Q: What does BLYP give for a neutral vacancy on the Zn sublattice (V<sub>Zn</sub>) in Cr<sub>2</sub>ZnC (space group P6<sub>3</sub>/mmc) (32-atom cell, μ<sub>i</sub> = μ<sub>i</sub>(pure element)) (remark: doubtful: it includes the strain energy of another functional's geometry)?
A: The E<sub>f</sub> is 2.1 eV.